Calculated properties

Within MEAM (force field), MnFe<sub>2</sub>Co<sub>2</sub> in Immm, #71 is found to have a lowest optical phonon at the zone centre (negative if imaginary) of 54.62 cm⁻¹. Within PET-OMAD-S (machine-learned potential), Pt<sub>2</sub>GeSi in Pmn2<sub>1</sub>, #31 is found to have a lowest optical phonon at the zone centre (negative if imaginary) of 30.54 cm⁻¹. Ge<sub>4</sub>S<sub>3</sub>Se<sub>5</sub> in C2, #5 was studied in PET-OMat-S (machine-learned potential), where its lowest optical phonon at the zone centre (negative if imaginary) equals 27.43 cm⁻¹. AlB<sub>2</sub>N<sub>2</sub>P in Imm2, #44 was studied in PBEsol, where its lowest optical phonon at the zone centre (negative if imaginary) equals 113.1 cm⁻¹. Nb<sub>2</sub>AsP in Imm2, #44 was studied in PET-MAD-S 1.6 (machine-learned potential), where its lowest optical phonon at the zone centre (negative if imaginary) equals 157.4 cm⁻¹. Pb2SnSSe2 in P3m1 was studied in PET-MAD-S 1.6 (machine-learned potential), where its lowest optical phonon at the zone centre (negative if imaginary) equals 18.79 cm⁻¹. RuPt<sub>4</sub> in Immm, #71 was studied in PET-OMat-S (machine-learned potential), where its lowest optical phonon at the zone centre (negative if imaginary) equals 74.21 cm⁻¹. TiTaWMo in Cmm2, #35 was studied in EAM (force field), where its lowest optical phonon at the zone centre (negative if imaginary) equals 69.47 cm⁻¹. TiCs2PCl in P-6m2 was studied in SevenNet-0 (machine-learned potential), where its lowest optical phonon at the zone centre (negative if imaginary) equals 32.78 cm⁻¹. Within SevenNet-0 (machine-learned potential), InCu<sub>3</sub>O<sub>2</sub> in R-3m, #166 (remark: doubtful: it relaxed to a cell whose proportions differ from the given one's by over 8%) is found to have a lowest optical phonon at the zone centre (negative if imaginary) of 81.20 cm⁻¹. Within SevenNet-l3i5+D3(BJ) (machine-learned potential), In<sub>3</sub>GaSe<sub>3</sub>S in Cm, #8 is found to have a lowest optical phonon at the zone centre (negative if imaginary) of 31.47 cm⁻¹. NaAgCo2O4 in C2/m was studied in PBEsol, where its lowest optical phonon at the zone centre (negative if imaginary) equals 49.69 cm⁻¹. Within PET-MAD-S 1.6 (machine-learned potential), TiIrSi<sub>2</sub> in Pmn2<sub>1</sub>, #31 is found to have a lowest optical phonon at the zone centre (negative if imaginary) of 32.27 cm⁻¹. PbCdTe2 in R-3m was studied in PET-OMat-S (machine-learned potential), where its lowest optical phonon at the zone centre (negative if imaginary) equals 30.54 cm⁻¹. Within PBEsol, KLaHf<sub>2</sub>O<sub>6</sub> in I-42m, #121 is found to have a lowest optical phonon at the zone centre (negative if imaginary) of -90.73 cm⁻¹. Within PBE, CsRbLu<sub>2</sub>Se<sub>4</sub> in C2/m, #12 is found to have a lowest optical phonon at the zone centre (negative if imaginary) of 51.57 cm⁻¹. Within PBEsol, In<sub>2</sub>GaAl<sub>2</sub>As<sub>5</sub> in R3m, #160 is found to have a lowest optical phonon at the zone centre (negative if imaginary) of 33.39 cm⁻¹. In3Ga2 in I4/mmm was studied in PBE, where its lowest optical phonon at the zone centre (negative if imaginary) equals 31.06 cm⁻¹. CuSnAs<sub>2</sub> in I-42d, #122 was studied in MACE-MPA-0 (machine-learned potential), where its lowest optical phonon at the zone centre (negative if imaginary) equals 65.56 cm⁻¹. MoSiC2 in R3m was studied in PET-OMat-S (machine-learned potential), where its lowest optical phonon at the zone centre (negative if imaginary) equals 141.8 cm⁻¹. LiScTe<sub>4</sub> in P2<sub>1</sub>/c, #14 was studied in PBEsol, where its lowest optical phonon at the zone centre (negative if imaginary) equals 28.61 cm⁻¹. TiSnTe4 in Imma was studied in PET-OMAD-S (machine-learned potential), where its lowest optical phonon at the zone centre (negative if imaginary) equals 14.87 cm⁻¹. Within PET-MAD-S 1.6 (machine-learned potential), InGaNAs in P3m1, #156 is found to have a lowest optical phonon at the zone centre (negative if imaginary) of 64.08 cm⁻¹. Zn<sub>6</sub>SSe<sub>5</sub> in Cm, #8 was studied in PET-OMAD-S (machine-learned potential), where its lowest optical phonon at the zone centre (negative if imaginary) equals 54.26 cm⁻¹.